Simulation summary

- dangling bond on a Ga atom bonded to three N, with Cl added, near the interface of SiO2 on GaN(1-100), 0.6 Å into the GaN from interface 1: HSE06 (remark: one site in one model; the site was built around H, so may be tight; a lower structure may be missing; the passivant also bonds to other atoms; its depth differs with its charge; not checked against measurements) E_bind(Cl) (relative to the isolated atom, ε_F at the VBM of GaN, positive if exothermic) 0.51 eV
- amorphous In-Ga-Zn oxide (In:Ga:Zn = 5:1:6), O atom (neighbours Ga at 1.86 Å (which has 4 O), Ga at 1.92 Å (3 O), In at 2.11 Å (6 O); 3.03 Å from the defect) at an O vacancy with one H 2.7 Å away (charge -1; as H on metal; the missing O was bonded to 1 In, 1 Ga and 1 Zn; the metals nearest to the vacant site are Ga at 1.6 Å, Zn at 1.7 Å, In at 2.3 Å, Zn at 3.2 Å and Zn at 3.7 Å): r²SCAN ΔSCF (remark: not checked against measurements; a learned potential made the glass; it may ionize in a larger cell; metals trap two of the electrons, and in HSE06 such forms are almost never as stable as charge +1; without the cell's charged background, about 0.2 eV higher per unit of positive charge) oxygen 1s core-level binding energy minus its mean value in the film without defects 0.23 eV
- HfZrO4 (hafnium zirconate) (space group No. 7), aluminum–silicon defect pair (Al(Hf)–Si(Hf)), polar orthorhombic phase, Hf and Zr in alternate (001) planes, charge 0, spin 1/2, about C1 symmetry, nucleus: Zr with 7 O at 2.05 to 2.32 Å, 3.44 Å from the atom with the most spin: DD-PBE0 on HSE06 geometries (remark: a lower, rearranged state exists; the isotropic part lacks core polarization) axial hyperfine parameter b of ⁹¹Zr (defined by A∥ = a + 2b) -0.38 MHz
- bare (1-102) surface of α-Al2O3, etch step *Al + *OH + HF(g) → *Al-F + H2O(g) (HF turning OH into H2O; once the site has reacted with 1 HF), 1.22 nm² cell: HSE06-D3(BJ)//r²SCAN+rVV10 (remark: not checked against measurements; other bonds change too) net energy change from separated reactants to separated products at the best site located 0.13 eV
- 2D SnGeSe2 (SnS prototype), top Ge+Se, bottom Sn+Se, in a form with no polar shift, on the polar form's lattice: LDA (remark: not checked against measurements) total-energy difference E − E(polar) 47.18 meV per 4-atom cell
- SiH2I* on Ni/Si-terminated NiSi(111) with 1.9 EtCp/nm², 1.54 nm² cell: RPBE//rev-vdW-DF2 (remark: the same calculation in rev-vdW-DF2 missed its lab check on clean surfaces; the clean surface's cell may differ in width) shift in adsorption energy vs. the clean surface (positive if weaker) 0.05 eV
- breaking of the Si–O bond of Si(OH)2–O by HF accompanied by H3PO4 in aqueous solution, in the Si(OH)2O(SiH2O) ring representing strained SiO2, 3 further explicit waters, etchant at 1 mol/L, its parts already together, associative path: LC-ωPBE-D3(BJ)/SMD//B3LYP-D4 (remark: this method missed its lab check; in ωB97M-V/SMD it lies below a neighboring minimum, so is no barrier from that side) free-energy change from the separated reactants to the second transition state (Si–O bond scission accompanied by hydrogen transfer) at 25 °C -23.9 kJ/mol
- In2S2Se quintuple layer of α-In2Se3 type (S-In-Se-In-S from the top), uniform polarization reversal at fixed lattice, starting with the fourfold metal below and sixfold above, s is the path length over all atoms: r²SCAN+rVV10 (remark: not checked against measurements) ΔE at s = 2.21 Å -60.7 meV per 5-atom cell, ΔE at s = 2.48 Å -70.8 meV per 5-atom cell